DFT results

We ran DFT (PBE) on CoNiSi4 (space group P4/nmm) and found that its N(E) within ~0.4 eV of EF is 0.194 states/eV per atom.
We ran PBE+D3(BJ) on Al substituting for Zn in Mg2ZnO3 (space group P-3m1) (12.5% Al) and found that its calculated largest eigenvalue gap in the neighborhood of the Fermi level is 2.640 eV and its calculated energy separation between the highest filled and lowest empty states is 0.000 eV.
When trigonal thallium gallium sulfide (space group P3m1) is calculated with PBE+D3(BJ), the mean atomic volume is 24.1 Å3/atom.
When rhombohedral Sb2Se2Te (space group R-3m) is calculated with PET-OMat-S+D3(BJ) (machine-learned potential), the E_form is -0.20 eV/atom.
When trigonal Hg3Mg3Se5S (space group P31m) is calculated with r2SCAN meta-GGA (remark: doubtful: it includes the strain energy of another functional's geometry), the excess enthalpy over a mechanical mixture of P3m1 HgMgS2 and P3m1 HgMgSe2 is 7.554 meV per atom.
We ran DFT (PBE) on orthorhombic HfZrWN3 (010) (space group Imm2) (film thickness 4.5 Å) and found that its N(E) within ~0.2 eV of EF is 0.310 states/eV per atom.
We ran PET-OMAD-S (machine-learned potential) on neutral germanium on the molybdenum site (Ge_Mo) in tetragonal MoGeSi (space group I4mm) (relative to the pure elements, supercell of 27 atoms) and found that its formation enthalpy is 4.21 eV.
When a two-dimensional structure of hexagonal boron phosphide (space group P6_3/mmc) (5 ML) is calculated with r2SCAN meta-GGA, the electron affinity is 5.18 eV.
We ran PBE+D3(BJ) on a two-dimensional structure of trigonal ZrSSe (space group P-3m1) (1 monolayer) and found that its mean nearest-neighbor separation is 2.617 Å, its thickness between the outermost atoms is 3.262 Å and its length of lattice vector a is 3.597 Å.
We ran AM05 on monoclinic ordered In0.5Al0.25Ga0.25P0.75As0.25 (space group Cm) (remark: doubtful: it includes the strain energy of another functional's geometry) and found that its E_form is -0.31 eV/atom.
When cubic Ta2NbIr (110) (space group Fm-3m) (film thickness 6.8 Å) is calculated with DFT-LDA, the electron work function is 4.83 eV.
We ran DFT (PBE) on the (0001) surface of hcp Rh (space group P63/mmc) (8.8 Å film) and found that its electron work function is 5.22 eV. Experimentally, Rh (phase not stated) has a work function of 4.8 eV (value at 0 K, vacuum thermionic emission).
When a neutral nickel vacancy defect (Vac_Ni) in orthorhombic PtNiSi2 (space group Pmn2_1) (32 atoms/cell) is calculated with r2SCAN meta-GGA, the N(E) within ~0.4 eV of EF is 0.285 states/eV per atom.
When tetragonal Ti2CrN3 (110) (space group I4/mmm) (film thickness 6.3 Å) is calculated with DFT (PBE), the calculated energy band gap is 0.00 eV.
When trigonal Si2CGe (space group P3m1) is calculated with r²SCAN+rVV10, the N(E) within ~0.4 eV of EF is 0.186 states/eV per atom.
When hexagonal Sr3AlN3 (space group P6_3/m) is calculated with DFT (PBE), the mean atomic volume is 19.5 Å3/atom.